Ca6Al2Sb in Immm by r²SCAN → interband ε2 (3 eV) 6.5, interband ε2 (5 eV) 4.9